| formula | case | method | shortest bond from adsorbate N to surface Rh [Å] |
|---|---|---|---|
| atomic nitrogen adsorbed on the clean (111) facet of Rh | coverage 1.01 per nm² | r2SCAN+rVV10 | 1.88 |